{"formula": "ZnTe", "sg": "F-43m", "case": "Sn on Te's site", "xc": "DD-RSH-CAM", "remark": "spin-orbit coupling matters here, and is left out", "transition level above valence band (+1/0) [eV]": 0.58, "transition level below conduction band (+1/0) [eV]": 2.22, "transition level above valence band (0/-1) [eV]": 1.21, "transition level below conduction band (0/-1) [eV]": 1.60, "transition level above valence band (-1/-2) [eV]": 1.78, "transition level below conduction band (-1/-2) [eV]": 1.03}
{"formula": "4H-silicon carbide", "sg": "P63mc", "case": "Ca_C, at the 2b Wyckoff position with 4 Si nearest neighbours, average distance 1.88 Å", "xc": "G0W0 from r²SCAN + r²SCAN relaxation energies", "remark": "an unsure finite-size correction; the host's gap may be too narrow; not converged with the cell's size; not checked against measurements", "transition level above valence band (+4/+3) [eV]": 0.39, "transition level above valence band (+3/+2) [eV]": 1.02}
{"formula": "WO3 (tungsten(VI) oxide)", "sg": "P21/c", "case": "K_i", "xc": "hybrid DFT (HSE06)", "remark": "a lower state may be missing; a less sure level; the host's gap is unsure; this method missed its lab check", "transition level above valence band (+1/0) [eV]": 2.97, "transition level below conduction band (+1/0) [eV]": 0.15}
{"formula": "2H-aluminum nitride", "case": "B_Al, total spin moment of 1 μB in the +1 charge state and 0 μB in the 0 charge state", "xc": "hybrid DFT (HSE06)", "transition level above valence band (+1/0) [eV]": 0.54, "transition level below conduction band (+1/0) [eV]": 5.05}
{"formula": "nitrogen-on-oxygen substitutional defect in InGaZnO4 (amorphous, low density, 5.53 g/cm³)", "case": "O site, original bond lengths Zn–O 1.82 Å, Ga–O 1.90 Å, In–O 2.21 and 2.49 Å", "xc": "hybrid DFT (HSE06)", "remark": "a learned potential made the glass; not checked against measurements, and a related check on crystals missed; one site in one model", "transition level above valence band (+1/-1) [eV]": 0.92}
{"formula": "monoclinic HfO2", "sg": "P21/c", "case": "C on O's site next to interstitial H, in its lowest form at each charge", "xc": "DFT (r2SCAN)", "remark": "not checked against measurements", "transition level above valence band (+3/+1) [eV]": 1.73, "pressure coefficient of the transition level's height above the valence band (+3/+1) [meV/GPa]": -7, "pressure coefficient of the transition level's depth below the conduction band (+3/+1) [meV/GPa]": 12}
{"formula": "interstitial O inside the layer in free-standing monolayer 2H-WSe2", "xc": "r²SCAN+rVV10 + SOC", "remark": "such values missed their lab check", "transition level above valence band (0/-1) [eV]": 1.74, "transition level below conduction band (0/-1) [eV]": -0.33, "transition level relative to the vacuum level (0/-1) [eV]": -3.34}
{"formula": "O at an interstitial site in amorphous In-Zn oxide (In:Zn = 1:1 at. ratio)", "case": "site of a peroxide dumbbell at defect charge 0, one O lying 2.02 Å from Zn and 2.24 Å from In, its partner 2.19 and 2.32 Å from two In atoms", "xc": "hybrid DFT (HSE06)", "remark": "a learned potential made the glass; not checked against measurements, and a related check on crystals missed; one site in one model; includes a lasting rearrangement of the glass", "transition level above valence band (0/-2) [eV]": 1.51}
{"formula": "Sb_Ga point defect in suspended monolayer GaTe", "xc": "r²SCAN+rVV10", "remark": "such values missed their lab check", "transition level above valence band (+2/+1) [eV]": -0.24, "transition level below conduction band (+2/+1) [eV]": 2.09, "transition level relative to the vacuum level (+2/+1) [eV]": -5.78, "transition level above valence band (+1/0) [eV]": 0.41, "transition level below conduction band (+1/0) [eV]": 1.44, "transition level relative to the vacuum level (+1/0) [eV]": -5.13}
{"formula": "zircon-type hafnium silicate", "case": "C_i", "xc": "hybrid DFT (HSE06)", "remark": "a lower state may be missing; the host's gap may be too narrow; this method missed its lab check", "transition level above valence band (-1/-2) [eV]": 4.73, "transition level below conduction band (-1/-2) [eV]": 2.48}
{"formula": "wurtzite zinc oxide", "case": "nearest-neighbor Al_Zn–V_Zn pair, ground-state configuration in each charge state", "xc": "HSEsol", "remark": "its two charges lie on unlike sites or axes; not checked against measurements", "transition level above valence band (+1/0) [eV]": 0.32, "pressure coefficient of the transition level's height above the valence band (+1/0) [meV/GPa]": -15, "pressure coefficient of the transition level's depth below the conduction band (+1/0) [meV/GPa]": 29}
{"formula": "beta-silicon nitride", "sg": "P63/m", "case": "Rh_Si, ground-state configuration in each charge state", "xc": "hybrid DFT (HSE06)", "remark": "not checked against measurements", "transition level above valence band (0/-1) [eV]": 2.15, "pressure coefficient of the transition level's height above the valence band (0/-1) [meV/GPa]": 17, "pressure coefficient of the transition level's depth below the conduction band (0/-1) [meV/GPa]": -4}
{"formula": "CaF2", "sg": "Fm-3m", "case": "interstitial N", "xc": "DD-RSH-CAM", "remark": "a lower state may be missing; the guest may have taken a host atom's site; the host's gap may be too wide; this method missed its lab check", "transition level above valence band (-2/-3) [eV]": 11.37, "transition level below conduction band (-2/-3) [eV]": 1.97}
{"formula": "2H-molybdenum ditelluride", "case": "Sb_Mo", "xc": "r²SCAN+rVV10 with HSE06 band edges", "remark": "a charge may not be stable; this method missed its lab check", "transition level above valence band (+1/0) [eV]": 0.33, "transition level below conduction band (+1/0) [eV]": 0.86, "transition level above valence band (0/-1) [eV]": 0.55, "transition level below conduction band (0/-1) [eV]": 0.64, "transition level above valence band (-1/-2) [eV]": 1.08, "transition level below conduction band (-1/-2) [eV]": 0.11}
{"formula": "an adatom of Si on free-standing monolayer 2H-MoSe2", "xc": "r²SCAN+rVV10", "remark": "such values missed their lab check", "transition level above valence band (+2/+1) [eV]": 0.13, "transition level below conduction band (+2/+1) [eV]": 1.44, "transition level relative to the vacuum level (+2/+1) [eV]": -5.45}
{"formula": "C", "sg": "Fd-3m", "case": "interstitial Cl", "xc": "r²SCAN with HSE06 band edges", "remark": "a lower state may be missing; the host's gap may be too narrow", "transition level above valence band (+1/0) [eV]": 1.89, "transition level below conduction band (+1/0) [eV]": 3.41, "transition level above valence band (0/-1) [eV]": 3.14, "transition level below conduction band (0/-1) [eV]": 2.16}